Calculated properties

* Ti-doped (101̄2)[12̄10] symmetric tilt GB in hcp Ru, one solute atom per 0.69 nm²: r²SCAN (remark: not checked against measurements) free-surface segregation energy, ΔE_seg^FS, relative to substitutional solute in bulk Ru, for the lowest-energy site on either fracture surface (negative = segregation favored) -0.55 eV